First-principles data

ordered CaTe₀.₂₅S₀.₇₅ (space group C2/m) was studied in r2SCAN+rVV10, where its net magnetization equals 0.00 μB/atom. Within r2SCAN+rVV10, NaGdMg2(BF4)8 (space group C2/m) (remark: the magnetic order is undecided) is found to have a highest magnetic moment on any atom of 6.85 Bohr magnetons, a net magnetization of 0.16 T and a FM stabilisation energy against the most favourable competing order of 0.0 meV per magnetic atom.